DFT results

* OH-terminated α-Al₂O₃(11̄02) with terminal and bridging OH densities of 4.1 and 4.1 nm⁻², respectively, Cl atom (bonded to Al of the surface; accepting an H bond from O) of reacted HCl (split into Cl (on Al) and H (on O)), adsorbed at a surface density of 0.82 × 10¹⁴ per cm²: PBEsol ΔSCF on r2SCAN+rVV10 geometries (remark: its lab check passed, but had no case like this; other products may be lower) BE(Cl 2p3/2) relative to E_vac of the surface prior to adsorption (single-line experimental calibration) 203.46 eV
* non-crystalline HfO₂ carrying 6.7 fluorine atoms per nm² of surface, Cl atom (in Cl5Si2; bonded to Si; one of 4 alike) of reacted Si2Cl6 (split into Cl5FSi2 (with F from the slab, on Hf) and Cl (on Hf)), adsorbed at a surface density of 0.84 × 10¹⁴ per cm²: r2SCAN ΔSCF on r2SCAN+rVV10 geometries (remark: its lab check passed, but had no case like this; one small patch, and a learned potential made the glass; the surface is metastable, as it has a lower form; other products may be lower) BE(Cl 2p3/2) relative to E_vac of the surface prior to adsorption (single-line experimental calibration) 206.17 eV
* clean (111) surface of copper, Cl atom (bonded to 3 Cu of the surface) of reacted WO2Cl2 (split into ClO2W (on Cu) and Cl (on Cu)), adsorbed at a surface density of 1.14 × 10¹⁴ per cm²: RPBE ΔSCF on r2SCAN+rVV10 geometries (remark: its lab check passed, but had no case like this; other products may be lower) Cl 2p3/2 core-level binding energy relative to E_F (calibrated against one experimental peak) 198.36 eV
* clean m-ZrO₂(1̄11), Cl atom (bonded to Si; 3.8 Å above the adsorbate-free surface's top heavy atom) of intact adsorbed SiCl4, adsorbed at a surface density of 0.75 × 10¹⁴ per cm²: PBEsol ΔSCF on r2SCAN+rVV10 geometries (remark: its lab check passed, but had no case like this; at best metastable, as a reacted form is lower) BE(Cl 2p3/2) relative to E_vac of the surface prior to adsorption (single-line experimental calibration) 203.67 eV